compound  space group  method  direct absorption onset at α = 1 μm⁻¹ [eV]  calculated E_onset − E_g [eV]  direct absorption onset at α = 10 μm⁻¹ [eV]  direct-transition absorption coefficient α(589 nm) [per μm]  maximum theoretical PV efficiency for a 0.5-micrometer-thick absorber (direct absorption only) [%]
langasite-type La3Ga5SnO14  -  r²SCAN shifted to the HSE06 gap  5.28  0.10  5.93  0.00  0.0
SiO2  C2/m  r²SCAN shifted to the HSE06 gap  9.08  1.56  9.54  0.00  0.0
Sr3ZnPdO6  R-3c  r²SCAN shifted to the HSE06 gap  3.96  0.13  4.42  0.00  0.0
Li5CrO4  #10  r²SCAN+U shifted to the HSE06 gap  4.89  0.01  5.99  0.00  0.0
Hg2Cr2O8·H2O  C2/c  r²SCAN+rVV10 shifted to the HSE06 gap  3.53  0.08  3.72  0.00  1.1
SrTiO3  #148  r²SCAN shifted to the HSE06 gap  5.42  0.02  5.61  0.00  0.0
Pb2SnCl6  #136  r²SCAN+rVV10 shifted to the HSE06 gap  3.49  0.21  3.79  0.00  1.2
C14H14CoO7  #15  r²SCAN+rVV10 shifted to the HSE06 gap  3.98  0.34  5.06  0.00  0.2
C13H22O5  #2  r²SCAN+rVV10 shifted to the HSE06 gap  6.73  0.31  7.87  0.00  0.0
PbCoF4  #88  r²SCAN+U shifted to the HSE06 gap  5.25  0.21  6.10  0.00  0.0
C11H17NO3S  #2  r²SCAN+rVV10 shifted to the HSE06 gap  5.11  0.00  5.11  0.00  0.0
NaGaH3  P21/c  r²SCAN shifted to the HSE06 gap  4.63  0.29  4.87  0.00  0.0
AcSc(BO3)2  R-3  r²SCAN shifted to the HSE06 gap  6.84  0.02  7.06  0.00  0.0
Na2Ni(SeO3)2  #147  r²SCAN+U shifted to the HSE06 gap  5.38  0.29  6.11  0.00  0.0
KBa2PaO5  #71  r²SCAN shifted to the HSE06 gap+SOC  4.83  0.77  5.77  0.00  0.0
Fe3(BO3)F3  P63/m  r²SCAN+U shifted to the HSE06 gap  4.76  1.13  5.45  0.00  0.0